Simulation summary

Within r2SCAN+rVV10, cubic CrN(100) on top of orthorhombic CaZrO3(010) is found to have a work of separation of 2.22 J/m2, a minimum interfacial distance of 2.01 Å and an interface dipole of 0.436 eV.
Pm-3m LuPd(111) on Fm-3m Au(111), fit 2 was studied in r2SCAN+rVV10, where its work of separation equals 3.04 J/m2, its minimum interfacial distance equals 2.75 Å and its interfacial contact potential equals -2.39 eV.
Within r2SCAN+rVV10, cubic ZnSe(110) on top of PbFCl-type BaHCl(001) is found to have a work of separation of 0.208 J/m2, a minimum interfacial distance of 2.46 Å and an interface dipole of 0.263 eV.
Within r2SCAN+rVV10, tetragonal Ba2SnO4(001) on top of hexagonal InGaO3(11-20) is found to have a work of separation of 1.74 J/m2, a minimum interfacial distance of 2.13 Å and an interface dipole of -2.86 eV.
Within r2SCAN+rVV10, orthorhombic RuB2(100) on top of CsCl-type HoHg(110) is found to have a work of separation of 3.10 J/m2, a minimum interfacial distance of 2.39 Å and an interfacial contact potential of 1.35 eV.
Within r2SCAN+rVV10, hexagonal Co(0001) on top of trigonal B2O3(01-11) (remark: this method failed a lab check: work of separation) is found to have a work of separation of 0.614 J/m2.
L12 HfIr3(100) on top of hexagonal Co(10-10) was studied in r2SCAN+rVV10, where its work of separation equals 4.84 J/m2, its minimum interfacial distance equals 2.32 Å and its interfacial contact potential equals 0.329 eV.
Within r2SCAN+rVV10, half-Heusler VFeSb(110) on top of tetragonal ZrO2(100), coincidence cell 2 is found to have a work of separation of 1.60 J/m2, a minimum interfacial distance of 1.78 Å and an interface dipole of 1.13 eV.
cubic Ca(111) on top of orthorhombic InVO4(010), coincidence cell 2 was studied in r2SCAN+rVV10 (remark: this method failed a lab check: work of separation), where its work of separation equals 3.80 J/m2.
fergusonite GdNbO4(110) on top of orthorhombic AlTaO4(010) was studied in r2SCAN+rVV10, where its work of separation equals 1.49 J/m2, its minimum interfacial distance equals 1.82 Å and its interface dipole equals -1.73 eV.
anti-bixbyite Mg3P2(110) on top of rhombohedral B6P(10-11) was studied in r2SCAN+rVV10, where its work of separation equals 1.80 J/m2, its minimum interfacial distance equals 2.01 Å and its interface dipole equals -2.24 eV.
Within r2SCAN+rVV10, monoclinic TiS3(001) on top of cubic BaSnO3(110) is found to have a work of separation of 0.433 J/m2, a minimum interfacial distance of 2.91 Å and an interface dipole of -0.243 eV.
Fm-3m Au(111) on P63/mmc Lu(0001) was studied in r2SCAN+rVV10, where its work of separation equals 3.90 J/m2, its minimum interfacial distance equals 2.70 Å and its interfacial contact potential equals 1.65 eV.
hexagonal Be(0001) on top of trigonal HfTe2(0001) was studied in r2SCAN+rVV10, where its work of separation equals 0.344 J/m2, its minimum interfacial distance equals 2.95 Å and its interfacial contact potential equals 0.569 eV.
the InGeTe bilayer was studied in r2SCAN+rVV10 (remark: this method failed a lab check: work of separation), where its work of separation equals 0.254 J/m2.
orthorhombic CuTe(001) on top of fcc Pd(111) was studied in r2SCAN+rVV10, where its work of separation equals 1.67 J/m2, its minimum interfacial distance equals 2.55 Å and its interfacial contact potential equals -0.555 eV.